HSE06 gives the P_Ge-Hf_Ge complex in quartz-type GeO₂ (charge 0, spin 1/2, about C1 symmetry, nucleus: Ge with 4 O at 1.73 to 1.75 Å, 3.2 Å from the atom with the most spin) (remark: this charge is never the stable one; the isotropic part lacks core polarization) a principal HFCC A(⁷³Ge), smallest in magnitude of -31.1 MHz, a germanium-73 hyperfine tensor eigenvalue with the middle absolute value of -31.1 MHz and a ⁷³Ge principal hyperfine coupling constant (largest in magnitude) of -34.5 MHz.
HSE06 predicts that the point defect Pt_Ge in Ge (at the measured lattice, charge +1, spin 1/2, about C3v symmetry, nucleus: Ge with 4 Ge at 2.45 Å, 7.97 Å from the atom with the most spin, mean of 3 alike) (remark: sensitive to the k-mesh; rough, as it's sensitive to the k-mesh; the isotropic part lacks core polarization) has a principal HFCC A(⁷³Ge), smallest in magnitude of -6.87 MHz, a germanium-73 hyperfine tensor eigenvalue with the middle absolute value of -7.03 MHz and a ⁷³Ge principal hyperfine coupling constant (largest in magnitude) of -8.64 MHz.